CuPS [C222_1] by r2SCAN -> ΔH_f -0.26 eV/atom